First-principles data

| compound | system | method | remark | result |
|---|---|---|---|---|
| F-43m 3C-SiC with Bi impurities filling 3.12% of the C sites (N_Bi = 1.5×10²¹ cm⁻³) | regularly spaced neutral dopants, constrained to the pristine r2SCAN cell | r2SCAN meta-GGA | the same calculation in HSE06 missed its lab check | change in the electron optical mass on including SOC (rigid bands of the undoped host filled with as many electrons) 0.0 % |
| GaAs (F-43m) with Se on 3.12% of the As sites (6.9×10²⁰ cm⁻³) | periodic array of neutral dopants, at the undoped r2SCAN lattice | r2SCAN meta-GGA | the same calculation in HSE06 missed its lab check | change in the electron optical mass on including SOC (rigid bands of the undoped host filled with as many electrons) 0.0 % |
| Fd-3m Si_(1−x)As_x with x = 0.781% (3.9×10²⁰ substitutional As atoms per cm³) | regularly spaced neutral dopants, constrained to the pristine r2SCAN cell | r2SCAN meta-GGA | the same calculation in HSE06 missed its lab check | change in the electron optical mass on including SOC (rigid bands of the undoped host filled with as many electrons) 0.0 % |
| β-Ga2O3 (space group C2/m) doped with 9.5×10²⁰ cm⁻³ Ge substituting for 2.5% of the Ga | periodic array of neutral dopants, site beside 4 O, at the undoped r2SCAN lattice, site symmetry m | r2SCAN meta-GGA | the same calculation in HSE06 missed its lab check; another form is close in energy, and other methods may prefer it | change in the electron optical mass on including SOC (rigid bands of the undoped host filled with as many electrons) 0.0 % |
| Mg-doped InAs (F-43m, 6.6×10²⁰ cm⁻³, 3.7% of In sites substituted) | r2SCAN+rVV10-optimized lattice of the undoped material, ordered uncharged dopants | r2SCAN meta-GGA | the same calculation in HSE06 missed its lab check | relative spin-orbit correction to the hole conductivity mass (host bands held rigid, equal hole density) 23 % |
| 4H-SiC (P63mc) at a substitutional B doping level of 3.8×10²⁰/cm³ (0.781% of Si lattice sites) | periodic array of neutral dopants, site beside 4 C (hexagonal), at the undoped r2SCAN lattice, site symmetry 3m | r2SCAN meta-GGA | the same calculation in HSE06 missed its lab check; another form is close in energy, and other methods may prefer it | relative spin-orbit correction to the hole conductivity mass (host bands held rigid, equal hole density) 1 % |
| SnO2 (P42/mnm) with Sb on 2.08% of the Sn sites (5.7×10²⁰ cm⁻³) | periodic array of neutral dopants, at the undoped r2SCAN lattice | r2SCAN meta-GGA | the same calculation in HSE06 missed its lab check | change in the electron optical mass on including SOC (rigid bands of the undoped host filled with as many electrons) 0.0 % |
| P-4m2 phase of Si3Ge in which antimony substitutes for 12.5% of the germanium atoms (1.5×10²¹ dopants per cm³) | ordered alloy, periodically repeated neutral dopants, lattice constants fixed at the undoped r2SCAN values | r2SCAN meta-GGA | the same calculation in HSE06 missed its lab check | change in the electron optical mass on including SOC (rigid bands of the undoped host filled with as many electrons) 0.0 % |
| S-doped InAs (F-43m, 5.6×10²⁰ cm⁻³, 3.12% of As sites substituted) | r2SCAN+rVV10-optimized lattice of the undoped material, ordered uncharged dopants | r2SCAN meta-GGA | the same calculation in HSE06 missed its lab check | change in the electron optical mass on including SOC (rigid bands of the undoped host filled with as many electrons) 0.0 % |
| hexagonal 2H-MoSe2 (P63/mmc) with Se sites 2.08% occupied by Cl (6.7×10²⁰ dopants/cm³) | charge-neutral periodic doped supercell of the layered bulk, at the pristine r2SCAN+rVV10 lattice parameters | r2SCAN on r2SCAN+rVV10 geometries | the same calculation in HSE06 missed its lab check | change in the electron optical mass on including SOC (rigid bands of the undoped host filled with as many electrons) 0.0 % |
| 2H-MoSe2 (P63/mmc) with Ta on 3.12% of the Mo sites (5.0×10²⁰ cm⁻³) | bulk layered crystal, periodic array of neutral dopants, at the undoped r2SCAN+rVV10 lattice | r2SCAN on r2SCAN+rVV10 geometries | the same calculation in HSE06 missed its lab check | relative spin-orbit correction to the hole conductivity mass (host bands held rigid, equal hole density) 0.0 % |
| heavily As-doped Si3Ge (P-4m2) with 2.08% substitution on the Ge sublattice (2.5×10²⁰ cm⁻³) | ordered alloy, periodically repeated neutral dopants, lattice constants fixed at the undoped r2SCAN values | r2SCAN meta-GGA | the same calculation in HSE06 missed its lab check | change in the electron optical mass on including SOC (rigid bands of the undoped host filled with as many electrons) 0.0 % |
| Sb-doped SiGe (F-43m, 8.7×10²⁰ cm⁻³, 3.7% of Si sites substituted) | ordered alloy, periodically repeated neutral dopants, lattice constants fixed at the undoped r2SCAN values | r2SCAN meta-GGA | the same calculation in HSE06 missed its lab check | change in the electron optical mass on including SOC (rigid bands of the undoped host filled with as many electrons) 0.0 % |
| 4H-SiC (P63mc) doped with indium to 1.0×10²¹ cm⁻³ (2.08% of the silicon sites) | periodic array of neutral dopants, site beside 4 C (hexagonal), at the undoped r2SCAN lattice, site symmetry 3m | r2SCAN meta-GGA | the same calculation in HSE06 missed its lab check; another form is close in energy, and other methods may prefer it | relative spin-orbit correction to the hole conductivity mass (host bands held rigid, equal hole density) 0.0 % |
| GaN (space group P63mc) doped with 1.2×10²¹ cm⁻³ Be (2.78% of the Ga sublattice) | regularly spaced neutral dopants, constrained to the pristine r2SCAN cell | r2SCAN meta-GGA | the same calculation in HSE06 missed its lab check | relative spin-orbit correction to the hole conductivity mass (host bands held rigid, equal hole density) 0.0 % |
| P-doped Ge (Fd-3m, 3.12 at.% substitutional P, 1.4×10²¹ cm⁻³) | periodic array of neutral dopants, at the undoped r2SCAN lattice, conduction band edge taken at L | r2SCAN meta-GGA | the same calculation in HSE06 missed its lab check | change in the electron optical mass on including SOC (rigid bands of the undoped host filled with as many electrons) 0.0 % |